Calculated properties

Crystal & System & Method & Remark & Segregation energy to the free surface, referenced to a substitutional solute in bulk Cu, most favourable site on either fracture surface (negative favours segregation) [eV] \\
\hline
Ru impurity in the Σ5 (001) twist GB of fcc Cu & solute concentration at the boundary of 1 atom/0.64 nm² & DFT (r2SCAN) & not checked against measurements & -0.06 \\